{"formula": "a-Al2O3 with 7.2 F/nm²", "case": "reaction Al* + 3 F* + 3 Zn(C2H5)2(g) → Al vacancy + Al(C2H5)3(g) + 3 ZnF(C2H5)(g) at a top Al atom (originally bonded to 2 O and 2 F), simulation cell with a 1.11 nm² cross-section parallel to the surface", "xc": "r²SCAN+rVV10", "remark": "this method missed its lab check on which materials etch; one patch of a glass that a learned potential made; the surface is metastable, as it has a lower form", "overall reaction energy, normalized per atom removed [eV]": 5.63}
{"formula": "crystalline SrF2", "sg": "Fm-3m", "case": "etch reaction SrF2(s) + pyridine(g) → SrF2(py)(g) (py = pyridine)", "xc": "rev-vdW-DF2//r²SCAN+rVV10", "remark": "only r2SCAN+rVV10 has a lab check's verdict", "overall reaction energy, normalized per atom removed [eV]": 3.29}
{"formula": "crystalline ZnCl2", "sg": "Pna21", "case": "etch reaction ZnCl2(s) + CH3OH(g) → ZnCl(OCH3)(g) + HCl(g)", "xc": "HSE06-D3(BJ)//r²SCAN+rVV10", "remark": "only r2SCAN+rVV10 has a lab check's verdict", "overall reaction energy, normalized per atom removed [eV]": 2.72}
{"formula": "fluorinated (-111) surface of monoclinic HfO2 with 18.3 F atoms per nm²", "case": "reaction Hf* + 4 F* + 4 HCOOH(g) → Hf vacancy + Hf(HCOO)4(g) + 4 HF(g) at a top Hf atom (originally bonded to already come out onto the surface, 6.3 Å from its site, and has 6 F), on a reconstructed surface, cell area 1.31 nm²", "xc": "rev-vdW-DF2//r²SCAN+rVV10", "remark": "r2SCAN+rVV10 missed its lab check on which materials etch; the surface has many rebuilt forms, and lower ones may exist; the surface is metastable, as it has a lower form", "overall reaction energy, normalized per atom removed [eV]": 3.16}